Computed values

## Sc4InC2S [P-6m2], (11-20) surface, 6.7 Å film
LDA results
work function: 3.35 eV